According to OFR2, As$_4$Te$_3$ (space group R$\bar{3}$m) (-1.6% (0001) biaxial strain) (remark: doubtful) has a near-Fermi-level density of states (DOS, window half-width ≈ 0.2 eV) of 0.120 states/eV per atom. At the HSE06 level, BaSrBiSbO$_6$ (space group F$\bar{4}$3m) shows an a-axis lattice constant of 8.517 Å, a calculated density of 7.005 g/cc and an average nearest-neighbor distance of 2.218 Å. At the AM05 level, Cr$_4$WC$_4$N (space group R$\bar{3}$m) shows a calculated band gap E$_g$ of 0.00 eV. At the r²SCAN+rVV10 level, Ti$_3$Pd$_2$PtIn$_3$ (space group P$\bar{6}$2m) shows a net magnetic moment μ of 0.25 Bohr magnetons per atom.